Within r2SCAN on r2SCAN+rVV10 geometries, an Al atom (in C2H6Al; bonded to 2 C, and to 2 O of the surface) of the adsorbed product of the step O-H* + AlMe3 → O-AlMe2* + CH4 on hydroxylated wurtzite ZnO(10-10), with 3.0 terminal OH, 3.0 bridging OH and 3.0 H2O per nm² of surface (coverage 0.75 × 10¹⁴ cm⁻²) (remark: the product may have lower forms) is found to have a ground-state partial charge on Al from Bader analysis of 2.37 e, a QTAIM charge of Al in the presence of the core hole, including the hole's charge of 2.59 e and a number of electrons gained by the adsorbate on core-hole formation from Bader analysis, which overestimates the charge transfer of 0.24.
An Al atom (in C2H6Al; bonded to 2 C, and to Ge of the surface) of the adsorbed product of the step Ge-H* + AlMe3 → Ge-AlMe2* + CH4 on H-covered Ge(100)-p(2×1) with all dimers doubly occupied (one H per dimer Ge) (coverage 0.78 × 10¹⁴ cm⁻²) was studied in r2SCAN on r2SCAN+rVV10 geometries (remark: the product may have lower forms), where its ground-state partial charge on Al from Bader analysis equals 2.12 e, its QTAIM charge of Al in the presence of the core hole, including the hole's charge equals 1.53 e and its number of electrons gained by the adsorbate on core-hole formation from Bader analysis, which overestimates the charge transfer equals 1.06.
Within r2SCAN on r2SCAN+rVV10 geometries, an Al atom (in AlCl2; bonded to 2 Cl, and to 2 O of the surface) of the adsorbed product of the step O-H* + AlCl3 → O-AlCl2* + HCl on hydroxylated cubic bixbyite In2O3(111) (3.4 bridging OH/nm²) (coverage 0.56 × 10¹⁴ cm⁻²) (remark: the product may have lower forms) is found to have a ground-state partial charge on Al from Bader analysis of 2.43 e, a QTAIM charge of Al in the presence of the core hole, including the hole's charge of 2.75 e and a number of electrons gained by the adsorbate on core-hole formation from Bader analysis, which overestimates the charge transfer of 0.30.
An Al substitutional on La next to H in an interstitial position (Al_La–H_i) in hexagonal La2O3 (charge +1, atom: Al with 4 O at 1.79 to 1.80 Å, part of the defect) was studied in r2SCAN, where its ground-state q_Bader(Al) equals 2.45 e.